{"formula": "SrZnAl3", "sg": "I4mm, #107", "xc": "isotropic Eliashberg theory in PBEsol", "superconducting critical temperature Tc from the isotropic Eliashberg equations [K]": 0.0}